CaGaSiN3 in Cc, #9; an optimally tuned hybrid (PBE-based); tuned percentage of short-range HF exchange: 24.2 %; spatial spread of the Wannier orbital on which the hybrid functional is tuned: 1.53 Å²
zirconium oxide (ZrO2) in Imma, #74; DFT-PBE; formation energy: -3.28 eV/atom; vs lab value: ZrO2 (baddeleyite, P21/c): formation enthalpy -1100.6 kJ/mol, or -3.8023 eV/atom
iron gallium arsenide (FeGaAs2) in I-42d, #122; DFT-r2SCAN; magnetization M: 0.00 Bohr magnetons per atom
scheelite-type NaIO4 in I41/a; DFT-HSE06; theoretical bandgap energy: 3.86 eV
K3Ag4O8 in Cmmm; DFT-r2SCAN; formation energy: -0.58 eV/atom
YbMgSi in P-62m; DFT-r2SCAN; V/N: 21.6 Å^3/atom
SrMgSi in Pnma; LAK; magnetization M: 0.00 Bohr magnetons per atom
CuSeCN in P63mc, #186; DFT-HSE06; theoretical direct gap Eg^dir: 3.12 eV